1. monoclinic ZrTiCu2 [Cm, No. 8], +1% uniaxial strain along [001]: MACE-MPA-0 (machine-learned potential) energy relative to the unstrained cell 0.211 meV/atom, uniaxial stress, positive in tension 0.472 GPa
2. trigonal YLuO3 [P3m1, No. 156], +1.6% uniaxial strain along [0001]: DFT (r2SCAN) energy relative to the unstrained cell 1.350 meV/atom, uniaxial stress, positive in tension 2.236 GPa
3. ZrSnTe4, sheet, -1% biaxial strain in its plane: DFT-PBE energy relative to the unstrained cell 1.992 meV/atom, mean in-plane stress, positive in tension -0.546 N/m
4. TiO2-II [Pbcn], -1.5% biaxial strain in the (001) plane: GFN1-xTB (tight binding) energy relative to the unstrained cell 3.212 meV/atom, mean in-plane stress, positive in tension -3.815 GPa
5. MgZnO2 [R-3m], -1.6% biaxial strain in the (0001) plane: PET-OMAD-S (machine-learned potential) energy relative to the unstrained cell 5.956 meV/atom, mean in-plane stress, positive in tension -6.353 GPa
6. cubic ZnCdGa4O8 [F-43m, No. 216], -3% biaxial strain in the (001) plane: DFT-PBEsol energy relative to the unstrained cell 12.05 meV/atom, mean in-plane stress, positive in tension -5.818 GPa
7. trigonal CoPd3Cu2Sn6 [P-3m1, No. 164], -2% uniaxial strain along [0001]: CHGNet 0.3.0 (machine-learned potential) energy relative to the unstrained cell 1.291 meV/atom, uniaxial stress, positive in tension -1.008 GPa
8. monoclinic Ga5AlP6 [Cm, No. 8], +2% biaxial strain in the (001) plane: PET-OMAD-S+D3(BJ) (machine-learned potential) energy relative to the unstrained cell 8.743 meV/atom, mean in-plane stress, positive in tension 3.478 GPa